Calculated properties

an extra Ba atom in fluorosilicate glass (SiOF) with 7% F, charge +2, Fermi level at mid-gap, mean over cells' lowest sites / HSE06 on r2SCAN geometries (remark: not checked against measurements; the glass is a bond-switching model) / insertion energy relative to an isolated Ba atom: -4.93 eV
GeS2 in non-crystalline form, one H2 molecule, lowest-energy interstitial site of one cell, centre 3.36 Å from the nearest pristine host atom, shortest contact with the host H···S 3.13 Å / PBE0-D3(BJ) on r2SCAN+rVV10 geometries (remark: not checked against measurements; a learned potential made the glass) / E(host + dissolved gas) − E(host) − E(free gas): -0.13 eV
dititanium nitride (space group No. 136), silver incorporated on the titanium sublattice, Δμi ≤ 0 and vacancy E_f ≥ 0 as the only bounds on the rich limits, no limits from other compounds / optB86b-vdW on r2SCAN geometries (remark: not checked against measurements) / heat of solution of bulk silver at the Ti-rich limit: 4.12 eV / heat of solution of bulk silver at the N-rich limit: 1.94 eV
interstitial Co in a-SiCN:H with 39 at.% H, charge state +1, EF at midgap, averaged over the lowest-energy site of each cell / DD-PBE0 on r2SCAN geometries (remark: not checked against measurements; the glass is a bond-switching model; the glass settled further in some cells) / insertion energy relative to an isolated Co atom: -1.63 eV